Simulation summary

ordered Y4BiTe1.5S1.5 (space group #12) by WC (remark: doubtful: it includes the strain energy of another functional's geometry) -> energy of mixing ΔE_mix (reference states: Y4BiTe3 and Y4BiS3, both in space group Cmmm) 68.43 meV atom⁻¹